Computed values

At the r2SCAN+rVV10//rev-vdW-DF2 level, the loss of one H atom from adsorbed BHOH to the W(110) surface, leaving BOH* and H* (remark: the same calculation in rev-vdW-DF2 missed its lab check) shows a barrier height from the adsorbed reactant to the transition state of 0.14 eV. According to rev-vdW-DF2, the reaction Si(CH3)3(N(C(CH3)(NCH3))(CH3))* → Me-amd* + Si(CH3)3* on Ru(0001) (Me-amd: N,N'-dimethylacetamidinate) (remark: this method missed its lab check) has a barrier height from the adsorbed reactant to the transition state of 0.74 eV and a transition-state energy referenced to the vapour-phase reactant of -1.32 eV. At the optB88-vdW//rev-vdW-DF2 level, H loss from adsorbed MoO(NH3)Cl2 to give MoO(NH2)Cl2* and H* on β-Mo2N(001) with Mo/N termination (remark: the same calculation in rev-vdW-DF2 missed its lab check) shows a barrier height from the adsorbed reactant to the transition state of 0.76 eV. According to RPBE//rev-vdW-DF2, *CH3CCHC(CH2)O → *CH3CCHCCH2 + *O on theta-CuAl2(001) (Al-terminated) has a barrier height from the adsorbed reactant to the transition state of 0.98 eV. According to optB88-vdW//rev-vdW-DF2, TiH(NH2)(ads) → TiH(ads) + NH2(ads) on mixed-terminated (N/Ti) TiN(100) (remark: the same calculation in rev-vdW-DF2 missed its lab check) has a barrier height from the adsorbed reactant to the transition state of 1.97 eV. According to optB88-vdW//rev-vdW-DF2, the reaction BH3* → BH2* + H* on Rh(111) precovered with 7.0 Cl per nm² (1.01 nm² cell) (remark: the same calculation in rev-vdW-DF2 missed its lab check on clean surfaces' barriers) has a barrier height from the adsorbed reactant to the transition state of 0.01 eV, an activation barrier for the back reaction starting from separately adsorbed products of 0.29 eV and a ΔETS relative to the clean surface (gas-phase reference for both) of 1.11 eV. At the RPBE//rev-vdW-DF2 level, loss of a C atom from CH2C* to the Co(0001) surface, leaving CH2* + C* shows a barrier height from the adsorbed reactant to the transition state of 1.67 eV. According to r2SCAN+rVV10//rev-vdW-DF2, CHCC(ads) → CH(ads) + C2(ads) on mixed-terminated (Co/Si) CoSi2(110) (remark: the same calculation in rev-vdW-DF2 missed its lab check) has a barrier height from the adsorbed reactant to the transition state of 1.75 eV. At the RPBE//rev-vdW-DF2 level, Al(CH2CHCH2)(C2H5)2(ads) → Al(CH2CHCH2)(C2H5)(ads) + C2H5(ads) on mixed-terminated (Al/Rh) RhAl(110) shows a barrier height from the adsorbed reactant to the transition state of 0.07 eV and a transition-state energy referenced to the vapour-phase reactant of -0.50 eV. At the optB88-vdW//rev-vdW-DF2 level, CH2CHCH* dissociation to CHCHCH* + H* over the hexagonal MoSi2(10-11) surface with Si termination (remark: the same calculation in rev-vdW-DF2 missed its lab check) shows a barrier height from the adsorbed reactant to the transition state of 0.62 eV. At the optB88-vdW//rev-vdW-DF2 level, the reaction SiHN(CH3)2* → N(CH3)2* + SiH* on Mo(111) (remark: the same calculation in rev-vdW-DF2 missed its lab check) shows a barrier height from the adsorbed reactant to the transition state of 0.47 eV. According to RPBE//rev-vdW-DF2, TaCl4* → TaCl3* + Cl* on the Si-terminated TaSi2(10-12) surface (remark: the top lies below the separated reactants or products) has a barrier height from the adsorbed reactant to the transition state of -0.03 eV.